First-principles data

## orthorhombic TiSi3O8 (Cmmm), neutral missing O atom (site 1 of 3), cell size N_atoms = 24
HSE06 hybrid DFT results
remark: doubtful
computed width of the largest electronic gap close to EF: 2.021 eV

## orthorhombic Ta2NbGe6 (C222)
DFT (PBE) results
lowest zone-centre optic mode frequency (negative when imaginary): 79.36 cm^-1

## orthorhombic AgAuS (1 0 0) (Cmcm), t_film = 8.9 Å
HSE06@PBE results
computed minimum direct band gap: 1.829 eV

## trigonal TaWN2 (11-20) (P3m1), t_film = 6.1 Å
DFT-LDA results
ionization potential (IP): 4.02 eV

## tetragonal ZrSiSe (zirconium silicon selenide) (P4/nmm), (1 0 0) slab, t_film = 7.2 Å
SCAN results
CBM depth below vacuum: 4.65 eV

## orthorhombic TaMo (0 1 0) (Cmmm), t_film = 7.0 Å
EAM (force field) results
specific surface energy: 2.15 J m⁻²

## orthorhombic ordered MgS0.75Te0.25 (Amm2)
MACE-MPA-0 (machine-learned potential) results
Debye temperature (elastic): 267.1 K

## CdTe (cadmium telluride)
vdW-DF-cx results
vL (polycrystal): 3.291 km s⁻¹
polycrystalline transverse sound velocity: 1.437 km s⁻¹
Debye temperature (elastic): 148.7 K
lab value: longitudinal speed of sound = 3.4 km/s (zincblende, 300 K), transverse speed of sound = 1.7 km/s (zincblende, 300 K), Debye temperature = 163 K (zinc blende, from elastic constants)

## WC-type CrC (P-6m2), (11-20) surface, 5.3 Å film
optB88-vdW results
remark: doubtful: it includes the strain energy of another functional's geometry
specific surface energy: 3.88 J m⁻²

## Ga2AlAsSb2 (P3m1), (11-20) surface, 4.2 Å film
r2SCAN meta-GGA results
specific surface energy: 0.47 J m⁻²

## tetragonal InBi (indium bismuthide) (P4/nmm), (0 0 1) slab, t_film = 20.1 Å
DFT (PBE) results
remark: doubtful
N(E) within ~0.2 eV of EF: 0.294 states/eV per atom

## CdO (F-43m), neutral O vacancy, 32-atom cell, O-rich
SevenNet-0+D3(BJ) (machine-learned potential) results
formation enthalpy: 2.68 eV